{"formula": "K12WO6", "sg": "P21/c", "xc": "r²SCAN", "ρ_calc [g/cc]": 1.91, "E_compound − E_competing phases [meV per atom]": 41, "atomisation energy per atom [eV per atom]": 3.12, "DOS(E_F) [per eV per atom]": 0.28}
{"formula": "KInSb3P", "sg": "Pnma", "xc": "r²SCAN", "ρ_calc [g/cc]": 4.70, "E_compound − E_competing phases [meV per atom]": 11, "atomisation energy per atom [eV per atom]": 2.71}